Pt2Mg (Pnma, orthorhombic) by DFT-PBEsol → DOS near EF (about ±0.4 eV) 0.444 states/eV per atom, modulus of rigidity (Hill average) 77.85 GPa, Young's modulus E in the Hill approximation 204.2 GPa, Hill-averaged Poisson ratio 0.311, isotropic aggregate VP 4.336 km/s, polycrystalline shear wave velocity 2.269 km/s
Pt5Cr (Pm, monoclinic), -1.2% uniaxial strain along [010] by DFT-HSE06 → DOS near EF (about ±0.4 eV) 0.607 states/eV per atom, maximum site-projected spin moment 3.469 μ_B, strain energy 2.490 meV/atom, axial stress under uniaxial loading (tensile positive) -4.198 GPa
WNiS4 (P2/c, monoclinic) by DFT-PBEsol → DOS near EF (about ±0.4 eV) 0.596 states/eV per atom
HfZr3Co4Pt4In4 (P-43m), spins parallel by DFT-r2SCAN → DOS near EF (about ±0.4 eV) 0.252 states/eV per atom, spin polarisation of the electronic states near the Fermi level 51.62 %, maximum site-projected spin moment 1.779 μ_B
Pt5SSe4Te5 (P3m1), -0.5% biaxial strain in the (0001) plane by TM → DOS near EF (about ±0.4 eV) 0.374 states/eV per atom
Hf4CO (I41md) by DFT-r2SCAN → DOS near EF (about ±0.4 eV) 0.385 states/eV per atom, total energy with respect to the Cmmm structure -4.97 meV/atom
Ni3Co5Nb4 (Pm, monoclinic) by TASK → DOS near EF (about ±0.4 eV) 1.304 states/eV per atom
NiRuMo2Si2 (F-43m, cubic) by DFT-PBEsol → DOS near EF (about ±0.4 eV) 0.901 states/eV per atom, spin polarisation of the electronic states near the Fermi level 7.55 %, maximum site-projected spin moment 0.471 μ_B, ΔE vs. R3m order -0.602 meV/atom
Lu2Rh5B4 (Fmmm) by r2SCAN+SOC → DOS near EF (about ±0.4 eV) 0.296 states/eV per atom
RuLi2O3 (C2/m, monoclinic) by DFT (LDA) → DOS near EF (about ±0.4 eV) 0.492 states/eV per atom
Mo4Cr7HfV2Ta2 (I-42m, tetragonal) by HLE17 → DOS near EF (about ±0.4 eV) 0.893 states/eV per atom
Cu2Ag3F7 (I4/mmm, tetragonal), at 16 GPa by vdW-DF3-opt2 → DOS near EF (about ±0.4 eV) 0.275 states/eV per atom
AlFe4Co8Si3 (Pm-3m, cubic) by r2SCAN-L → DOS near EF (about ±0.4 eV) 0.662 states/eV per atom, spin polarisation of the electronic states near the Fermi level -47.25 %, maximum site-projected spin moment 2.914 μ_B
Ti2Si2MoC5 (P3m1, trigonal), P3m1 order with 0% unlike pairs by vdW-DF3-opt1 → DOS near EF (about ±0.4 eV) 0.406 states/eV per atom
SrPdIn (Pnma) by DFT-PBEsol → DOS near EF (about ±0.4 eV) 0.516 states/eV per atom
In3Pt12Fe (P4/mmm, tetragonal) by DFT-r2SCAN → DOS near EF (about ±0.4 eV) 0.631 states/eV per atom, spin polarisation of the electronic states near the Fermi level 3.20 %, maximum site-projected spin moment 3.629 μ_B